{"formula": "alpha-quartz silica", "case": "Vac_Si–P_Si complex, net spin 0 μB at charge -1 and 1 μB at charge -2", "xc": "r²SCAN", "remark": "a lower electronic state was found; one charge is never the lowest (negative U); from an extrapolated curve; such values missed their lab check", "lattice relaxation energy in charge state -2, starting from the relaxed structure of charge state -1 [eV]": 3.94}